Computed values

At the r2SCAN with hybrid band edges level, amorphous Hf0.8Sc0.2O1.9 on GaN (remark: a learned potential made the glass) shows a VBM of GaN relative to Hf₀.₈Sc₀.₂O₁.₉ of 1.203 eV.
According to r2SCAN with HSE06 band edges, largely disordered Au3Lu on amorphous Al2O3 with 4.5 O/nm² between them (remark: a learned potential made the glass; doubtful) has a Φ_Bp of 3.648 eV.
According to r2SCAN with HSE06 band edges, Zr₃W deposited on a-HfO₂ (remark: a learned potential made the glass; doubtful) has a Φ_Bp of 4.272 eV.
At the r2SCAN with HSE06 band edges level, crystalline AlTc deposited on a-Al₂O₃, with 7 interfacial O atoms per nm² (remark: a learned potential made the glass; doubtful) shows a Φ_Bp of 3.971 eV.
At the r2SCAN with HSE06 band edges level, crystalline Hf₃MoC₄ deposited on a-ZrO₂, with 7 interfacial O atoms per nm² (remark: a learned potential made the glass; doubtful) shows a Φ_Bp of 4.043 eV.
At the r2SCAN with HSE06 band edges level, crystalline ScTaN₂ deposited on a-HfO₂, with 7 interfacial O atoms per nm² (remark: a learned potential made the glass; doubtful) shows a Φ_Bp of 3.27 eV.
According to r2SCAN with HSE06 band edges, crystalline Zr₃Mo deposited on a-ZrO₂, with 4.5 interfacial O atoms per nm² (remark: a learned potential made the glass; doubtful) has a Φ_Bp of 4.298 eV.
At the r2SCAN with HSE06 band edges level, Cd₃Os deposited on a-SiO₂ (remark: a learned potential made the glass; doubtful) shows a Φ_Bp of 5.471 eV.
At the r2SCAN with HSE06 band edges level, crystalline AgNi deposited on a-HfO₂, with 4.5 interfacial O atoms per nm² (remark: a learned potential made the glass; doubtful) shows a Φ_Bp of 2.586 eV.
According to r2SCAN with HSE06 band edges, crystalline Nb₃Al deposited on a-ZrO₂ (remark: a learned potential made the glass; doubtful) has a Φ_Bp of 4.072 eV.
At the r2SCAN with HSE06 band edges level, crystalline MoZn deposited on a-Al₂O₃, with 2 interfacial O atoms per nm² (remark: a learned potential made the glass; doubtful) shows a Φ_Bp of 4.031 eV.
According to r2SCAN with HSE06 band edges, AlZr deposited on a-HfO₂ (remark: a learned potential made the glass; doubtful) has a Φ_Bp of 4.405 eV.
At the r2SCAN+rVV10 with HSE06 band edges level, 1L PbI₂ supported on Ga(010) (remark: this method failed a lab check: a barrier's change between two contacts, against spectra) shows a Φ_Bp of 2.632 eV.
At the r2SCAN with HSE06 band edges level, crystalline Ta₃HfC₄ deposited on a-Al₂O₃, with 7 interfacial O atoms per nm² (remark: a learned potential made the glass; doubtful) shows a Φ_Bp of 4.002 eV.
According to r2SCAN with HSE06 band edges, crystalline Zr₃Hf deposited on a-HfO₂, with 4.5 interfacial O atoms per nm² (remark: a learned potential made the glass; doubtful) has a Φ_Bp of 4.386 eV.
At the r2SCAN with HSE06 band edges level, Lu3Si on amorphous HfO2 (remark: a learned potential made the glass; doubtful) shows a Φ_Bp of 4.555 eV.
At the r2SCAN with HSE06 band edges level, Al₃Pt deposited on a-Al₂O₃ (remark: a learned potential made the glass; doubtful) shows a Φ_Bp of 4.685 eV.
At the r2SCAN+rVV10 with HSE06 band edges level, tetragonal TiAlN₂(001) [rock salt (100)]/monoclinic BiS₂(101̄) (remark: this method failed a lab check: a barrier's change between two metals on one substrate) shows a Φ_Bp of 0.70 eV.
At the r2SCAN with hybrid band edges level, the a-Al₀.₇Ge₀.₃O₁.₆₅/GaN interface (remark: a learned potential made the glass) shows a VBM of GaN relative to Al₀.₇Ge₀.₃O₁.₆₅ of 1.644 eV.
At the r2SCAN with HSE06 band edges level, Lu deposited on a-ZrO₂ (remark: a learned potential made the glass; doubtful) shows a Φ_Bp of 4.281 eV.
According to r2SCAN with HSE06 band edges, crystalline W₃YC₄ deposited on a-Al₂O₃, with 7 interfacial O atoms per nm² (remark: a learned potential made the glass; doubtful) has a Φ_Bp of 4.067 eV.
According to r2SCAN with HSE06 band edges, largely disordered Tc₃Zr deposited on a-HfO₂, with 7 interfacial O atoms per nm² (remark: a learned potential made the glass; doubtful) has a Φ_Bp of 3.696 eV.
According to r2SCAN with HSE06 band edges, crystalline Ta deposited on a-HfO₂ (remark: a learned potential made the glass; doubtful) has a Φ_Bp of 4.16 eV.
According to r2SCAN with HSE06 band edges, largely disordered HfNi deposited on a-Al₂O₃, with 4.5 interfacial O atoms per nm² (remark: a learned potential made the glass; doubtful) has a Φ_Bp of 4.508 eV.